Calculated properties

Task: estimate the DFT-HSE06 result for Mg on Zn's site next to W on In's site in InGaZnO4 [P2/m] (Ga and Zn ordered in rows, charge +2, spin 1/2, on the In site with 6 O at a mean 2.19 Å, about C1 symmetry, nucleus: W with 6 O at 1.92 to 2.04 Å, part of the defect and with the most spin) (remark: transition-metal guests' couplings missed their lab check; sensitive to the k-mesh; much of the isotropic part may be the PAW potential's error; the PAW potential made test molecules' isotropic parts too large; the orbital term is left out, and may be large; the isotropic part lacks core polarization; in a test radical the isotropic part was over 25% off the all-electron value).
Answer: ¹⁸³W A-tensor principal component with the smallest absolute value -54.0 MHz, principal ¹⁸³W hyperfine coupling constant (second largest in magnitude) -69.1 MHz and ¹⁸³W hyperfine coupling A_zz (principal component with the largest absolute value) -161 MHz